Calculated properties

CO2 (C2) | SevenNet-0 (machine-learned potential) | enthalpy of formation: -0.89 eV/atom
Mg2Zn2Sn3HgTe8 (C2) | HSE06 (remark: doubtful: it includes the strain energy of another functional's geometry) | enthalpy of formation: -0.38 eV/atom
Tl2SnF2Br3Cl (Cm) | LDA (remark: doubtful: it includes the strain energy of another functional's geometry) | enthalpy of formation: -1.64 eV/atom
Cs2PtSSe (Imm2) | HSE06 | enthalpy of formation: -1.04 eV/atom